crystal & symmetry & theory & electronic mean free path ℓ at T = 300 K calculated with r²SCAN [nm] \\
\hline
CaCuZn$_{2}$ & Cmcm & phonons alone in r2SCAN, at 300 K & 8.8 \\
Mg2HfB6 & P6/mmm & phonons alone in r2SCAN, at 300 K & 15.6 \\
Hf4InSnC2 & P-6m2 & phonons alone in r2SCAN, at 300 K & 10.1 \\
Mg$_{2}$AgB$_{3}$ & R$\bar{3}$m & phonons alone in r2SCAN, at 300 K & 16.8 \\
LiNi$_{3}$B$_{2}$ & P6$_{2}$22 & phonons alone in r2SCAN, at 300 K & 15.0 \\
Sc$_{4}$B$_{4}$CO & R3m & phonons alone in r2SCAN, at 300 K & 7.7 \\
Ni$_{3}$In$_{2}$Ga & P6/mmm & phonons alone in r2SCAN, at 300 K & 20.2 \\
Sc4ON3 & Pm-3m & phonons alone in r2SCAN, at 300 K & 15.5 \\
Hf$_{4}$CN$_{3}$ & I4/mmm & phonons alone in r2SCAN, at 300 K & 7.7 \\
Sc$_{2}$Cu$_{3}$Zn$_{8}$Al$_{6}$ & R$\bar{3}$m & phonons alone in r2SCAN, at 300 K & 14.3 \\
Tb$_{2}$Ir$_{2}$Ge & C2/c & phonons alone in r2SCAN, at 300 K & 2.1 \\
Ti3BeB5 & Imma & phonons alone in r2SCAN, at 300 K & 16.1 \\
Sc$_{3}$TaN$_{4}$ & Pm$\bar{3}$m & phonons alone in r2SCAN, at 300 K & 6.9 \\
ScHfN$_{2}$ & Pmmn & phonons alone in r2SCAN, at 300 K & 9.5 \\
FeSi-type PtGa & - & phonons alone in r2SCAN, at 300 K & 10.3 \\
ScZr2B4C & R-3m & phonons alone in r2SCAN, at 300 K & 14.6 \\
ScTi$_{4}$N$_{5}$ & I4/mmm & phonons alone in r2SCAN, at 300 K & 3.6 \\
Sc5O7 & C2/m & phonons alone in r2SCAN, at 300 K & 7.0 \\
RbZr$_{5}$N$_{6}$ & P$\bar{3}$m1 & phonons alone in r2SCAN, at 300 K & 2.6 \\
NiBeP & F$\bar{4}$3m & phonons alone in r2SCAN, at 300 K & 4.8 \\
NdB$_{2}$C & P4$_{2}$/mbc & phonons alone in r2SCAN, at 300 K & 6.4 \\
Hf$_{2}$BTe MAX phase & - & phonons alone in r2SCAN, at 300 K & 5.6 \\
Hf$_{2}$Ti$_{4}$Os$_{5}$Hg & P4/mmm & phonons alone in r2SCAN, at 300 K & 13.1 \\
CaNi$_{2}$Cu$_{2}$Si & Cmmm & phonons alone in r2SCAN, at 300 K & 7.6 \\